[PBEsol] Ca2PtPd3Ga4 (space group C222, no. 21), substitutional Si on the Ga site (Si_Ga) (site 2 of 3), on 1 of 12 sublattice sites: average DOS within approximately ±0.4 eV of the Fermi level = 0.453 states/eV per atom
[r2SCAN+D3(BJ)] Ti3Nb2 (space group I4/mmm, no. 139): formation energy per atom = 0.1 eV atom⁻¹
[PBEsol] Ti3VO6 (space group Pm, no. 6), neutral vacant Ti site (Va_Ti) (site 2 of 3), 30-atom supercell (remark: doubtful): average DOS within approximately ±0.4 eV of the Fermi level = 0.383 states/eV per atom, spin polarization near E_F = 2.37 %, total spin magnetic moment of the cell = 2.273 μ_B, largest on-site spin moment = 1.314 μ_B
[PBEsol] In2AlN2P (010) (space group Imm2, no. 44), t_film = 7.5 Å: vacuum work function = 4.1 eV
[vdW-DF3-opt2] Y6Rh5Pd (010) (space group Cmmm, no. 65), t_film = 7.2 Å (remark: doubtful: it includes the strain energy of another functional's geometry): surface energy γ = 1.5 J/m^2
[rSCAN] Ti2B (space group C2/m, no. 12) (remark: doubtful: it includes the strain energy of another functional's geometry): formation energy per atom = -0.6 eV atom⁻¹
[r2SCAN] Cu7P (space group Fm-3m, no. 225), neutral P-on-Cu antisite (P_Cu) (next to 12 Cu), 32-atom supercell: mean outward NN displacement Δr around the defect = -0.002 Å, max. displacement of host atoms = 0.007 Å
[r2SCAN] Ti2Mo2Ru (110) (space group I4/mmm, no. 139), t_film = 8.7 Å: average nearest-neighbor distance = 2.572 Å, distance between the top and bottom atomic planes of the slab = 6.501 Å, minimum nearest-neighbour distance = 2.534 Å
[HISS+SOC] GaAl5 (11-20) (space group P-6m2, no. 187), t_film = 7.1 Å: calculated bandgap energy = 0.0 eV
[HSE06] Ti2Nb2CN3 (space group P4/mmm, no. 123): calculated bandgap energy = 0.0 eV
[HISS] Pb7S5Se2 (space group P-1), (110) surface, 8.2 Å film (remark: doubtful: it includes the strain energy of another functional's geometry): surface energy γ = 0.3 J/m^2
[PET-OMat-S (machine-learned potential)] SnGe4SSe4 (space group Cm, no. 8): volume = 24 Å³ per atom
[r2SCAN] RuPtRh4Co2Al8 (space group P2/m, no. 10): volume = 13 Å³ per atom
[HSE06] In2AlAs2Sb (100) (space group I-4m2, no. 119), t_film = 10.8 Å: surface energy γ = 0.5 J/m^2
[PBEsol] Nb6WIr (space group Amm2, no. 38), substitutional Sn on the Nb site (Sn_Nb) (site 1 of 4), on 1 of 24 sublattice sites: energy of substitution = 0.5 eV
[vdW-DF-cx] Sr2Ag3InBi4 (space group C222, no. 21), substitutional Pd on the Ag site (Pd_Ag) (4-fold site), on 1 of 9 sublattice sites: average DOS within approximately ±0.4 eV of the Fermi level = 0.321 states/eV per atom